Q: What does r2SCAN, for the best-conducting or the mean polarisation give for KLiMgSbP (P4/nmm, #129)?
A: The ħω at interband Im ε = 1 (best-conducting or mean polarization) is 0.54 eV and the Epl of the lowest plasmon mode (best-conducting or average polarization) is 2.50 eV.

Task: estimate the strained cells' stresses (r2SCAN+rVV10) result for PbSnSe2 (P21/c, #14) (temperature: 600, bands: hse06, carriers: electrons, doping: 19).
Answer: longitudinal modulus used as AMSET input 56 GPa

Task: estimate the r2SCAN result for Na2Li2B2O5 (Cmcm, #63).
Answer: D_calc 2.46 g/cc, energy above the lowest-energy combination of other phases -16 meV per atom and cohesive energy per atom 5.29 eV per atom

Q: What does r2SCAN give for the (0001) surface of Y2BiGaO5 (P-6m2)?
A: The surface formation energy is 0.90 J m-2.

Q: What does rev-vdW-DF2 give for zinc hydride (Cmce, #64)?
A: The net magnetization is 0.00 μB per atom.

Q: What does r2SCAN+rVV10 give for CsMo3O9 (P6/mmm, #191)?
A: The ΔHf is -2.21 eV per atom.

Q: What does r2SCAN+rVV10 give for YAsO3 (P21/c, #14)?
A: The incompressibility is 44 GPa.

Q: What does ensemble Monte Carlo (on r2SCAN's valleys corrected by HSE06) give for tetragonal lithium metaborate (bands: hse06, direction: fastest, kelvin: 600, field: 100, length: 50)?
A: The mean electron velocity over the first 50 nm of travel (E = 100 kV/cm, T = 600 K) is 0.37 10⁷ cm/s and the electron drift mobility in the field direction from Monte Carlo simulation at 600 K is 40 cm²/Vs.

Q: What does r2SCAN+rVV10 give for Ba3SiTe5 (Pnma, #62)?
A: The V/N is 37.0 Å³ per atom.

Q: What does r2SCAN give for the (1-21) surface plane of beta-ruthenium tetraphosphide (P-1, #2)?
A: The surface formation energy is 1.32 J m-2.

Q: What does r2SCAN give for DyHf3Ir2 (Pmc21, #26) (remark: 4f moments left out)?
A: The net magnetization is 0.00 μB per atom.

Q: What does the Boltzmann equation for a metal (on r2SCAN's electron-phonon coupling, with PBEsol's spin-orbit correction) give for YTh2H6 (I4/mmm, #139) (spin-orbit: if heavy)?
A: The intrinsic (phonon-limited) resistivity ρ at room temperature is 11.81 micro-ohm cm, the phonon-limited resistivity at room temperature along the most conductive direction (r2SCAN, with any spin-orbit correction) is 11.40 micro-ohm cm, the ratio of worst-direction to best-direction resistivity in r2SCAN, after any SOC correction is 1.06, the electron λ_mfp (300 K, r2SCAN, any SOC correction applied) is 21.5 nm, the Drude relaxation time at room temperature (r2SCAN, with any spin-orbit correction) is 36.8 fs and the r2SCAN resistivity of a square wire of width 8 nm at room temperature, including any spin-orbit correction is 23.1 micro-ohm cm.

Task: estimate the HSE06 result for ZrWMo2O8 (Cmc21).
Answer: net magnetization 0.00 μB per atom

Q: What does r2SCAN+U give for erbium nickelate perovskite (P21/c, #14) (remark: without scattering by spins)?
A: The BTE-calculated LTC along the a axis at room temperature using r2SCAN+U is 6.22 W/mK, the lattice contribution to the thermal conductivity along b at room temperature (Peierls–Boltzmann equation, r2SCAN with a Hubbard U correction) is 7.15 W/mK, the κL along c at room temperature (r2SCAN+U, phonon BTE) is 6.72 W/mK, the largest eigenvalue of κ_lat (r2SCAN+U, phonon BTE, T = 300 K) is 7.15 W/mK and the average lattice thermal conductivity of the isotopically pure crystal at room temperature (BTE, r2SCAN+U) is 6.87 W/mK.

Task: estimate the r2SCAN result for the (01-12) surface of PbO (R3).
Answer: surface formation energy 0.38 J m-2

Task: estimate the r2SCAN+D4 result for the (001) surface plane of HfPo (P4/nmm, #129).
Answer: work function 3.17 eV